PBEsol run on Fe6CN2 (P-31m), at 15 GPa finished: net spin moment = 0.79 μ_B/atom
HSE06 run on SrCu2O2 (I4_1/amd, #141), +0.75% uniaxial strain along [110] finished: calculated minimum vertical band gap = 3.252 eV, directionally averaged hole effective mass (harmonic mean) = 0.837 m₀, total energy per atom referenced to zero strain = 0.080 meV atom⁻¹, uniaxial stress (+ tensile, − compressive) = 0.438 GPa; vs lab value: unstrained SrCu2O2 (tetragonal, I41/amd): band gap 3.3 eV (direct)
MACE-MPA-0 (machine-learned potential) run on Nb7Ge (I4/mmm) finished: formation energy from the elements = -0.08 eV atom⁻¹
r2SCAN run on Nb4Ru2NiAl9 (P4mm) finished: elastic stiffness coefficient c33 = 206.2 GPa, elastic stiffness coefficient c44 = 96.05 GPa, Voigt-Reuss-Hill Poisson ratio ν_VRH = 0.307, longitudinal sound velocity v_l (polycrystalline) = 6.471 km/s, transverse sound velocity v_t of the polycrystalline aggregate = 3.416 km/s, Debye temperature Θ_D from the average sound velocity = 459.0 K
r²SCAN+D3(BJ) run on C2I4O2Pt2 (C2/c, #15), -2.25% biaxial strain in the (001) plane, other dimensions held finished: mean nearest-neighbor separation = 1.878 Å, d_min(Pt–first shell) = 1.845 Å, d_max from Pt to its first coordination shell = 1.845 Å
r2SCAN run on Rh2MnIn (P4/mmm), spins parallel finished: net spin moment = 1.16 μ_B/atom
r²SCAN+D3(BJ) run on Bi2Sb2S3Te3 (P2/m) finished: formation energy from the elements = -0.27 eV atom⁻¹
PBEsol run on Mg2MnSe3 (Imm2, #44) finished: formation energy from the elements = -0.89 eV atom⁻¹
r2SCAN run on Al3AsS3 (Cm, #8) finished: atomic volume = 22.4 Å³/atom
r2SCAN run on NiRu6Al (P4/mmm, #123), on the lattice of NiCu6Al finished: mean nearest-neighbor separation = 2.517 Å, mean distance d_avg of the 12 nearest atoms from the Ru site = 2.539 Å
SevenNet-l3i5 (machine-learned potential) run on Co5AuAgIn5 (Cm) finished: bulk modulus = 97 GPa
HSE06 run on CsUZrTe5 (Pmma), +0.75% shear strain between [001] and [010] finished: calculated bandgap = 0.00 eV
WC run on Ti2Co3Ni2Al3 (P4mm, #99) finished: net spin moment = 0.00 μ_B/atom
PBEsol run on Cu2FeSnS4 (Fmm2) finished: maximum site-projected spin moment = 2.980 Bohr magnetons
MACE-MPA-0+D3(BJ) (machine-learned potential) run on Te4As3PSe2 (Cm, #8) finished: Voigt–Reuss–Hill shear modulus = 16.31 GPa, Young's modulus E in the Hill approximation = 42.07 GPa, Voigt-Reuss-Hill Poisson ratio ν_VRH = 0.290
HSE06 run on CdSiCl6 (R-3) finished: cell length a = 6.146 Å, lattice parameter c = 16.62 Å, D_calc = 3.236 g/cm3, mean nearest-neighbor separation = 2.272 Å
PBEsol run on YSc2In2N5 (I4/mmm, #139) finished: Voigt–Reuss–Hill shear modulus = 119.5 GPa, Young's modulus E in the Hill approximation = 294.5 GPa, elastic stiffness coefficient c11 = 357.6 GPa, elastic stiffness coefficient c12 = 81.97 GPa, elastic stiffness coefficient c13 = 112.4 GPa
r2SCAN run on Li3AsSe4 (P-43m, #215) finished: formation energy from the elements = -0.80 eV atom⁻¹
MACE-MPA-0 (machine-learned potential) run on V2Rh2GaAl (P-6m2) finished: Voigt–Reuss–Hill shear modulus = 34.09 GPa, Young's modulus E in the Hill approximation = 95.92 GPa, elastic stiffness coefficient c11 = 268.6 GPa, elastic stiffness coefficient c12 = 166.8 GPa, elastic stiffness coefficient c13 = 88.98 GPa, elastic stiffness coefficient c33 = 316.2 GPa
HSE06 run on AgZn2GaO4 (I-42m, #121) finished: formation energy from the elements = -1.38 eV atom⁻¹
SevenNet-l3i5+D3(BJ) (machine-learned potential) run on SnAl2O4 (Cmcm) finished: formation energy from the elements = -2.29 eV atom⁻¹
r2SCAN run on RhAg3Pd2 (P4/mmm, #123) finished: density of electronic states g(E) within roughly 0.2 eV on either side of the Fermi level = 0.659 states/eV per atom, spin polarization around the Fermi energy = -43.21 %, maximum site-projected spin moment = 0.974 Bohr magnetons
r²SCAN+rVV10 run on In4B3P7 (Imm2, #44) (remark: doubtful) finished: electron effective mass = 0.33 m₀
TASK run on Cs4CdZnSi2 (C2/m, #12) finished: calculated bandgap = 1.09 eV
r2SCAN run on MoCo2PtSi5 (Cm, #8) finished: D_calc = 7.194 g/cm3, mean nearest-neighbor separation = 2.349 Å, cell length a = 12.95 Å, b-axis lattice constant = 3.857 Å, lattice parameter c = 5.567 Å, conventional-cell β = 114.3 degrees
RPA@PBEsol run on D019 Fe3Ge (remark: doubtful: it includes the strain energy of another functional's geometry) finished: formation energy from the elements = -0.10 eV atom⁻¹
r²SCAN+rVV10 run on beta-tin(II) sulfide (Cmcm, #63), +0.8% uniaxial strain along [010] finished: 50th-percentile optical transition energy = 2.879 eV, total energy per atom referenced to zero strain = 0.202 meV atom⁻¹, uniaxial stress (+ tensile, − compressive) = 0.394 GPa
LDA run on Pd2CuAl (P4/mmm) finished: density of electronic states g(E) within roughly 0.2 eV on either side of the Fermi level = 0.172 states/eV per atom, mean Fermi speed = 7.099 10⁵ m/s
LDA+U run on Zn2GaAl3O8 (Cm, #8) finished: calculated minimum vertical band gap = 2.672 eV
PET-OMat-S (machine-learned potential) run on MoGa2 (P6222), +0.75% biaxial strain in the (0001) plane finished: atomic volume = 18.3 Å³/atom
r2SCAN run on antiperovskite Ba3SnO (Pm-3m, #221), +1.5% uniaxial strain along [001] finished: total energy per atom referenced to zero strain = 1.153 meV atom⁻¹, uniaxial stress (+ tensile, − compressive) = 0.872 GPa
TASK run on SnGeSi6 (I-4, #82), +2.4% biaxial strain in the (100) plane, other dimensions held finished: calculated bandgap = 0.89 eV